Calculations on Mg(VO)2(PO4)2 (C2/m) with r2SCAN+U yield a calculated electronic band gap of 2.04 eV.
Calculations on CaTiO3 (P21/c) with r²SCAN yield a nearest-neighbour Ti–O distance of 1.80 angstrom and a nearest-neighbour Ca–O distance of 2.28 angstrom.
With r²SCAN, we obtain for Ca3Ru2O7 (P2/c) a Ca 3d PDOS at E_F (states/eV/Ca atom) of 0.029, a Ru 4d PDOS at E_F (states/eV/Ru atom) of 1.09 and an O 2p PDOS at E_F (states/eV/O atom) of 0.14.
With r²SCAN, we obtain for Mg3Al (Pm-3m) a shear modulus of 27.7 GPa, a Young's modulus of 69.9 GPa, a Poisson's ratio (μ) of 0.26, a D_calc of 2.01 g/cm3, a hydrostatic bulk modulus of 48.4 GPa and an A^U of 0.14.
With r2SCAN shifted to the HSE06 gap, we obtain for YAg2ScSe4 (P2/m) a calculated absorption onset relative to the band gap of 0.58 eV, a direct absorption onset at α = 10 μm⁻¹ of 2.88 eV, a direct optical absorption coefficient α at λ = 589 nm of 0.00 per μm and a limiting efficiency of a 0.5-micrometre-thick solar cell based on the direct absorption spectrum of 9.3 %.
Calculations on V11Ge8 (Pnma) with r²SCAN yield a K_0 of 129 GPa.
Calculations on Sr2OsO5 (Pnma) with r²SCAN yield a K_0 of 100 GPa.
With r²SCAN, we obtain for Y2RhAu3Al4 (P-4m2) an yttrium 4d occupation number per atom of 2.0, a band center ε_4d − E_F of occupied Y states of -2.41 eV, a rhodium 4d occupation number per atom of 8.5, a band center ε_4d − E_F of occupied Rh states of -2.63 eV, a gold 5d occupation number per atom of 9.5 and a band center ε_5d − E_F of occupied Au states of -5.86 eV.
Calculations on Cr2RuSe4 (P-1) with r²SCAN yield an electron DOS effective mass of 7.7 m0, an effective density of states in the conduction band at room temperature of 5.4e+20 per cm³, an energy distance to the next-lowest conduction band with the same spin orientation of 0.01 eV, a m_h of 1.2 m0, a m*_DOS,h of 2.0 m0 and an effective DOS N_v (T = 300 K) of 6.9e+19 per cm³.
Calculations on TlCuCr4Se8 (F-43m) with r²SCAN yield a Cr-site μ_spin magnitude (incl. SOC) of 2.94 μB and a total spin magnetic moment with spin-orbit coupling of 11.96 μB per formula unit.
Calculations on CuSc2Se4 (Fd-3m) with r²SCAN yield a real dielectric function ε_1(633 nm) of 5.9 and an imaginary relative permittivity (2nk) at 633 nm of 1.6.
With r²SCAN, we obtain for Sc3RhPd2Ga3 (P-62m) a scandium 3d occupation number per atom of 1.8, a band center ε_3d − E_F of occupied Sc states of -2.22 eV, a rhodium 4d occupation number per atom of 8.4, a band center ε_4d − E_F of occupied Rh states of -2.67 eV, a palladium 4d occupation number per atom of 9.2 and a band center ε_4d − E_F of occupied Pd states of -3.72 eV.
Calculations on Cu2HgGeSe2S2 (C2) with r²SCAN yield a main component V_zz of the EFG tensor at Cu of -1.80 ×10²¹ V/m², a η_Q(Cu) of 0.54, a magnitude of C_Q(Cu) of 9.57 MHz, a highest nuclear quadrupole resonance frequency of copper of 5.01 MHz, a main component V_zz of the EFG tensor at Ge of -0.96 ×10²¹ V/m² and a η_Q(Ge) of 0.14.
With r²SCAN, we obtain for Rb2PbBe2F8 (R-3m) an electron effective mass in the ab plane of 1.3 m0 and a m_e* along c of 2.8 m0.
With r²SCAN, we obtain for Pt3In2Sn2 (C2/m) an elastic constant C11 of 169 GPa, an elastic constant C12 of 92.5 GPa, an elastic constant C13 of 95.2 GPa, an elastic constant C22 of 170 GPa, an elastic constant C23 of 97.2 GPa and an elastic constant C33 of 179 GPa.
Calculations on C18H15ClN4O2 (P-1) with r2SCAN+rVV10 yield an electron effective mass at 30° from the normal to the ac plane of 1.7 m0, a m_e* (10° from [1−1−1]) of 3.9 m0 and an electron m* at 20° relative to the a axis of 13 m0.